DFT results

With ωB97M-V/SMD//B3LYP-D4, we obtain for the second transition state in the aqueous cleavage of the Al-O bond of Al(OH)2(H2O)-OSi(OH)3 (a cluster model of a silicate of Al) by acetic acid (3 further explicit waters, etchant at 1 mol/L, a path on which the metal first binds the new group; at this point: H transfer) a Al-O Wiberg bond order (bond to the leaving group) of 0.40, an intrinsic atomic orbital charge on the central Al of 1.49 e and an intrinsic atomic orbital charge on the leaving O of -0.97 e.
Calculations on the first transition state for Al–O bond cleavage in AlF₂(H₂O)-OAl(OH)₂(H₂O) (Al₂O₃ cluster model) by HCl in water (3 further explicit waters, etchant at 1 mol/L, its parts already together, a path on which the metal first binds the new group; at this point: Al-Cl forms) with ωB97M-V/SMD//B3LYP-D4 yield a Al-O Wiberg bond order (bond to the leaving group) of 0.38, an intrinsic atomic orbital charge on the central Al of 1.52 e, an intrinsic atomic orbital charge on the leaving O of -0.91 e and a Al-Cl Wiberg bond order (forming bond) of 0.21.
Calculations on the first transition state in the aqueous cleavage of the Al-O bond of Al(OH)2(H2O)-OSi(OH)3 (a cluster model of a silicate of Al) by Cl⁻ (3 further explicit waters, etchant at 1 mol/L, a path on which the metal first binds the new group; at this point: Al-Cl forms and H transfer) with ωB97M-V/SMD//B3LYP-D4 yield a Al-O Wiberg bond order (bond to the leaving group) of 0.38, an intrinsic atomic orbital charge on the central Al of 1.38 e, an intrinsic atomic orbital charge on the leaving O of -0.97 e and a Al-Cl Wiberg bond order (forming bond) of 0.42.